DFT results

| Formula | Case | Method | Remark | Result |
|---|---|---|---|---|
| [Ru(H₂PO₄)(H₂O)₅]²⁺(aq) | octahedral, doublet, ligand bound by 1 phosphoryl O, protonated at phosphoryl O ×2; ligand, in any protonation state: phosphate | ωB97M-V/SMD//B3LYP-D4 with no outer waters | - | Wiberg bond order from Ru to the ligand's phosphoryl O 0.50; WBI_min(Ru–OH2) 0.34; maximum Ru–OH₂ Wiberg bond index 0.40 |
| bare (111)-oriented copper surface | O atom (in CO; bonded to C) of the adsorbed product of the step Mo(CO)6 → Mo(CO)5* + CO*, at a coverage of 1.14/nm² | PBEsol ΔSCF on r²SCAN+rVV10 geometries | its lab check passed, but had no case like this; the product may have lower forms | O 1s core-level binding energy relative to EF (calibrated against one experimental peak) 531.42 eV |